First-principles data

We ran HSE06 ΔSCF on r²SCAN+rVV10 geometries on a surface O atom (bonded to H and 2 Zr; 0.1 Å above the adsorbate-free surface's top heavy atom) beside reacted HBr (split into Br (on Zr) and H (on O)) on ZrO2(-111) (monoclinic, clean surface) (coverage 0.75 per nm²) (remark: its lab check passed, but had no case like this; other products may be lower) and found that its core-level O 1s binding energy (from the vacuum level of the adsorbate-free surface, calibrated to one measured line) is 536.67 eV and its core-level O 1s binding-energy shift (relative to the substrate's own line) is 1.49 eV.

When an O atom (bonded to C, and to Ge of the surface; accepting an H bond from O) of intact adsorbed acetylacetone (enol) on p(2×2) asymmetric-dimer reconstruction of clean Ge(100) (coverage 0.78 per nm²) is calculated with PBEsol ΔSCF on r²SCAN+rVV10 geometries, the core-level O 1s binding energy (from the vacuum level of the adsorbate-free surface, calibrated to one measured line) is 536.09 eV.

We ran r²SCAN ΔSCF on r²SCAN+rVV10 geometries on an O atom (in C5H13AlO; bonded to C and Al, and to Si of the surface) of reacted AlMe2(OiPr) (inserted into a surface Ge-Si bond) on Si0.5Ge0.5(100)-(2×1) slab whose dimer atoms each carry one H (coverage 0.82 per nm²) (remark: its lab check passed, but had no case like this; one random arrangement of the alloy; other products may be lower) and found that its core-level O 1s binding energy (from the vacuum level of the adsorbate-free surface, calibrated to one measured line) is 537.69 eV.

We ran RPBE ΔSCF on r²SCAN+rVV10 geometries on an O atom (in C3H5O2; bonded to C, and to Ti of the surface; one of 2 alike) of reacted EtCOOH (split into C3H5O2 (on Ti) and H (on Ti)) on clean TiN(100) surface (coverage 0.86 per nm²) (remark: its lab check passed, but had no case like this; other products may be lower) and found that its core-level O 1s binding energy (from the Fermi level, calibrated to one measured line) is 531.87 eV.

When an O atom (bonded to C; accepting an H bond from O) of gaseous trifluoroacetylacetone (enol) (Htfac) (isolated molecule) is calculated with RPBE ΔSCF on r²SCAN+rVV10 geometries, the core-level O 1s binding energy (from the vacuum level, calibrated to one measured line) is 537.88 eV and the core-level O 1s binding-energy shift (relative to O bonded to 2 H in gaseous H2O) is -2.02 eV.

When an O atom (bonded to 1 Al at 1.81 Å and 3 W at 2.03 to 2.15 Å; 3.0 Å from the defect's centre; 1.1 Å outside the electrode's outer plane) at Cl on O's site (1.8 Å into the amorphous Al2O3 from the electrode's outer plane) in a stack of amorphous Al2O3 sandwiched between W(110) electrodes with 6.2 additional O atoms/nm² is calculated with LAK ΔSCF on r²SCAN geometries (remark: atoms' shifts narrowly missed their lab check; one small model of the interface; the stack has a lower, rebuilt form; includes a wider rearrangement of the stack; atoms move off their sites; the oxide's binding energies are probably too high), the core-level O 1s binding energy (from the Fermi level, calibrated to one measured line) is 531.46 eV.

We ran HSE06 ΔSCF on r²SCAN+rVV10 geometries on a surface O atom (bonded to H and 2 Al; donating an H bond to Cl; 2.5 Å below the adsorbate-free surface's top heavy atom) beside intact adsorbed HfCl4 on amorphous Al2O3 with 7.2 OH groups/nm² (coverage 0.90 per nm²) (remark: its lab check passed, but had no case like this; one small patch, and a learned potential made the glass; the surface is metastable, as it has a lower form; a bond of the surface opens) and found that its core-level O 1s binding energy (from the vacuum level of the adsorbate-free surface, calibrated to one measured line) is 538.22 eV and its core-level O 1s binding-energy shift (relative to the substrate's own line) is 2.23 eV.

When an O atom (in O3Ru; bonded to Ru, and to Si of the surface) of reacted RuO4 (split into O3Ru (on Ni and Si) and O (on Si)) on clean (010) face of orthorhombic NiSi (Pnma, shortest axis b) (coverage 0.89 per nm²) is calculated with r²SCAN ΔSCF on r²SCAN+rVV10 geometries (remark: its lab check passed, but had no case like this; the thin slab distorts; the surface is metastable, as it has a lower form; other products may be lower), the core-level O 1s binding energy (from the Fermi level, calibrated to one measured line) is 529.10 eV.

We ran PBEsol ΔSCF on r²SCAN+rVV10 geometries on a surface O atom (bonded to 2 H and Hf; donating an H bond to O; 0.4 Å above the adsorbate-free surface's top heavy atom) beside intact adsorbed hexafluoroacetylacetone (enol) on hydroxylated monoclinic HfO2 (-111) facet with 2.3 terminal OH and 2.3 μ-OH groups per nm² (coverage 0.76 per nm²) (remark: its lab check passed, but had no case like this; at best metastable, as a reacted form is lower; a bond of the surface opens) and found that its core-level O 1s binding energy (from the vacuum level of the adsorbate-free surface, calibrated to one measured line) is 538.43 eV and its core-level O 1s binding-energy shift (relative to the substrate's own line) is 3.08 eV.

We ran LAK ΔSCF on r²SCAN geometries on an O atom (bonded to 1 H at 0.97 Å, 1 Ti at 2.20 Å and 2 Hf at 2.33 to 2.35 Å; bonded to the added H; 2.1 Å into the amorphous HfO2 from the electrode's outer plane) at H on O's site (2.6 Å into the amorphous HfO2 from the electrode's outer plane) in a stack of amorphous HfO2 between TiN(001) electrodes with 5.2 more O per nm² (remark: atoms' shifts narrowly missed their lab check; one small model of the interface; the stack has a lower, rebuilt form; atoms move off their sites; the oxide's binding energies are probably too high) and found that its core-level O 1s binding energy (from the Fermi level, calibrated to one measured line) is 532.04 eV.

We ran PBEsol ΔSCF on r²SCAN+rVV10 geometries on a surface O atom (bonded to Ru, and to W of the adsorbate; 0.8 Å above the adsorbate-free surface's top heavy atom) beside intact adsorbed WF6 on Ru(0001), with a quarter layer of O in hcp hollows (2×2) (coverage 0.99 per nm²) (remark: its lab check passed, but had no case like this; partly dissociated, with a bond stretched by over 18%; a bond of the surface opens) and found that its core-level O 1s binding energy (from the Fermi level, calibrated to one measured line) is 530.37 eV.

When a surface O atom (bonded to Ga and In, and to Zn of the adsorbate; 1.1 Å below the adsorbate-free surface's top heavy atom; one of 2 alike) beside reacted ZnMe2 (split into CH3Zn (on O) and CH3 (on In)) on InGaZnO4 (amorphous, bare surface) (coverage 0.86 per nm²) is calculated with r²SCAN ΔSCF on r²SCAN+rVV10 geometries (remark: its lab check passed, but had no case like this; one small patch, and a learned potential made the glass; other products may be lower), the core-level O 1s binding energy (from the vacuum level of the adsorbate-free surface, calibrated to one measured line) is 536.01 eV, the core-level O 1s binding-energy shift (relative to the substrate's own line) is -0.02 eV, the initial-state part of the O 1s shift (relative to the substrate's own line) is -0.26 eV and the final-state (screening) part of the O 1s shift (relative to the substrate's own line) is 0.24 eV.

When an O atom (bonded to H and C) of intact adsorbed hexafluoroacetylacetone (enol) on clean RuAl(110) surface (coverage 1.00 per nm²) is calculated with RPBE ΔSCF on r²SCAN+rVV10 geometries (remark: its lab check passed, but had no case like this), the core-level O 1s binding energy (from the Fermi level, calibrated to one measured line) is 532.70 eV.

When a surface O atom (bonded to H and Si, and to Hf of the adsorbate; 0.1 Å above the adsorbate-free surface's top heavy atom) beside the adsorbed product of the step O-Hf(NEt2)3* + H → O-Hf(NEt2)2(NEtCHMe)* + H2 (earlier: Hf(NEt2)4 binds at O-H and loses NEt2 as HNEt2) on hydroxylated α-cristobalite SiO2(101) (single silanols, 4.9 OH/nm²) (coverage 0.61 per nm²) is calculated with HSE06 ΔSCF on r²SCAN+rVV10 geometries (remark: its lab check passed, but had no case like this; the product may have lower forms), the core-level O 1s binding energy (from the vacuum level of the adsorbate-free surface, calibrated to one measured line) is 538.35 eV and the core-level O 1s binding-energy shift (relative to the substrate's own line) is 0.39 eV.

We ran r²SCAN ΔSCF on r²SCAN+rVV10 geometries on a surface O atom (bonded to H and 3 Mg, and to Al of the adsorbate; donating an H bond to O; 0.3 Å above the adsorbate-free surface's top heavy atom) beside intact adsorbed AlMe3 on hydroxylated MgO(111) substrate with 13.1 × 10¹⁴ bridging OH groups/cm² (coverage 1.09 per nm²) (remark: its lab check passed, but had no case like this) and found that its core-level O 1s binding energy (from the vacuum level of the adsorbate-free surface, calibrated to one measured line) is 534.81 eV, its core-level O 1s binding-energy shift (relative to the substrate's own line) is 2.58 eV, its initial-state part of the O 1s shift (relative to the substrate's own line) is 2.17 eV and its final-state (screening) part of the O 1s shift (relative to the substrate's own line) is 0.41 eV.

We ran HSE06 ΔSCF on r²SCAN+rVV10 geometries on an O atom (bonded to C and Ti; one of 3 alike) of gaseous trimethoxo(pentamethylcyclopentadienyl)titanium (Ti(C5Me5)(OMe)3) (isolated molecule) and found that its core-level O 1s binding energy (from the vacuum level, calibrated to one measured line) is 536.16 eV and its core-level O 1s binding-energy shift (relative to O bonded to 2 H in gaseous H2O) is -3.74 eV.

We ran r²SCAN ΔSCF on r²SCAN+rVV10 geometries on an O atom (in MoO2; bonded to Mo, and to 3 Mo of the surface) of the adsorbed product of the step MoO2Cl* → MoO2* + Cl* (earlier: MoO2Cl2 dissociates at its bond to Cl) on clean (110) surface of molybdenum (coverage 0.89 per nm²) (remark: its lab check passed, but had no case like this; the product may have lower forms) and found that its core-level O 1s binding energy (from the Fermi level, calibrated to one measured line) is 530.85 eV.

We ran r²SCAN ΔSCF on r²SCAN+rVV10 geometries on an O atom (in C2F3O2, which has no bond to the surface; bonded to C; accepting an H bond from N; one of 2 alike) of reacted CF3COOH (split into C2F3O2 (with no bond to the surface) and H (on N)) on β-Si3N4 (0001) facet functionalized with NH2 at 6.0/nm² and NH at 6.0/nm² (coverage 0.67 per nm²) (remark: its lab check passed, but had no case like this; other products may be lower) and found that its core-level O 1s binding energy (from the vacuum level of the adsorbate-free surface, calibrated to one measured line) is 535.19 eV.

We ran PBEsol ΔSCF on r²SCAN+rVV10 geometries on a surface O atom (bonded to Si, and to Zr of the adsorbate; 0.1 Å above the adsorbate-free surface's top heavy atom) beside reacted Zr(NMe2)4 (turned into C8H26N4Zr (with H2 from the slab, on O)) on 4H-SiC(0001) with a monolayer of OH (one on each top Si site) (coverage 1.02 per nm²) (remark: its lab check passed, but had no case like this; an idealized termination; other products may be lower) and found that its core-level O 1s binding energy (from the vacuum level of the adsorbate-free surface, calibrated to one measured line) is 535.05 eV.

When an O atom (in O2; bonded to O, and to As and Ga of the surface) of reacted O3 (split into O2 (on As and Ga) and O (on Ga)) on clean GaAs(110) surface (coverage 0.74 per nm²) is calculated with r²SCAN ΔSCF on r²SCAN+rVV10 geometries (remark: its lab check passed, but had no case like this; other products may be lower; less sure, as electrons probably drifted into a level that the hole pulls down), the core-level O 1s binding energy (from the vacuum level of the adsorbate-free surface, calibrated to one measured line) is 537.59 eV.

We ran r²SCAN ΔSCF on r²SCAN+rVV10 geometries on an O atom (bonded to H, and to Si and Co of the surface) of intact adsorbed OH on bare CoSi2(111), ending in a Si-Co-Si trilayer (coverage 0.91 per nm²) (remark: its lab check passed, but had no case like this) and found that its core-level O 1s binding energy (from the Fermi level, calibrated to one measured line) is 531.97 eV.

When a surface O atom (bonded to 3 Ti; 1.1 Å below the surface's top heavy atom; one of 12 alike) of bare rutile TiO2(110) is calculated with PBEsol ΔSCF on r²SCAN+rVV10 geometries, the core-level O 1s binding energy (from the vacuum level, calibrated to one measured line) is 536.17 eV and the core-level O 1s binding-energy shift (relative to the substrate's own line) is 0.05 eV.

We ran RPBE ΔSCF on r²SCAN+rVV10 geometries on an O atom (bonded to C and Ta; one of 5 alike) of gaseous pentamethoxotantalum (Ta(OMe)5) (isolated molecule) (remark: its lab check passed, but lacked some of these elements) and found that its core-level O 1s binding energy (from the vacuum level, calibrated to one measured line) is 536.87 eV and its core-level O 1s binding-energy shift (relative to O bonded to 2 H in gaseous H2O) is -3.03 eV.

We ran r²SCAN ΔSCF on an O atom (bonded to 4 Hf at 2.10 to 2.35 Å; 3.9 Å into the monoclinic HfO2(010) from the electrode's outer plane) in a stack of monoclinic HfO2(010) between W(110) electrodes (remark: atoms' shifts narrowly missed their lab check; one small model of the interface; the oxide's binding energies are probably too high) and found that its core-level O 1s binding energy (from the Fermi level, calibrated to one measured line) is 531.20 eV.

When an O atom (bonded to C and Co; one of 6 alike) of gaseous tris(acetylacetonato)cobalt (Co(acac)3) (isolated molecule) is calculated with PBEsol ΔSCF on r²SCAN+rVV10 geometries, the core-level O 1s binding energy (from the vacuum level, calibrated to one measured line) is 536.76 eV and the core-level O 1s binding-energy shift (relative to O bonded to 2 H in gaseous H2O) is -3.14 eV.

We ran r²SCAN ΔSCF on r²SCAN+rVV10 geometries on a surface O atom (bonded to H and Al, and to Hf of the adsorbate; donating an H bond to O; level with the adsorbate-free surface's top heavy atom) beside the adsorbed product of the step O-H* + Hf(NMe2)4 → O-Hf(NMe2)3* + HNMe2 on AlN(10-10), with one OH on each top Al and one H on each top N (coverage 1.08 per nm²) (remark: its lab check passed, but had no case like this; the surface is metastable, as it has a lower form; the product may have lower forms) and found that its core-level O 1s binding energy (from the vacuum level of the adsorbate-free surface, calibrated to one measured line) is 536.64 eV.

We ran PBEsol ΔSCF on r²SCAN+rVV10 geometries on fluorinated hexagonal La2O3(0001), with 15.0 F per nm² (remark: its lab check passed, but had no case like this; one of several forms of this termination; the surface is metastable, as it has a lower form; the substrate's O line converged slowly) and found that its core-level O 1s binding energy (interior line, about 6 Å deep, from the vacuum level, calibrated to one measured line) is 534.60 eV.

We ran PBEsol ΔSCF on r²SCAN+rVV10 geometries on an O atom (in CO; bonded to C, and to W of the surface) of the adsorbed product of the step CoCp(CO)2 → Co(C5H5)(CO)* + CO* on clean (110) surface of tungsten (coverage 0.88 per nm²) (remark: its lab check passed, but had no case like this; the product may have lower forms) and found that its core-level O 1s binding energy (from the Fermi level, calibrated to one measured line) is 531.15 eV.

We ran r²SCAN ΔSCF on r²SCAN+rVV10 geometries on an O atom (in CHO2; bonded to C, and to Ta of the surface; one of 2 alike) of reacted HCOOH (split into CHO2 (on Ta) and H (on N)) on bare, distorted (100) surface of cubic TaN (coverage 0.65 per nm²) (remark: its lab check passed, but had no case like this; the thin slab distorts; the surface is metastable, as it has a lower form; the slab is probably too thin, so it may be 0.4 eV off; other products may be lower) and found that its core-level O 1s binding energy (from the Fermi level, calibrated to one measured line) is 532.63 eV.

When an O atom (bonded to 1 Al at 1.73 Å and 1 Ta at 1.85 Å with an angle of 129°; 1.9 Å into the amorphous Al2O3 from the electrode's outer plane) in a stack of sandwich of non-crystalline Al2O3 between TaN(001) slabs (oxygen content raised by 4.8 atoms per nm²) is calculated with r²SCAN ΔSCF (remark: atoms' shifts narrowly missed their lab check; one small model of the interface; the stack has a lower, rebuilt form; the oxide's binding energies are probably too high), the core-level O 1s binding energy (from the Fermi level, calibrated to one measured line) is 530.48 eV.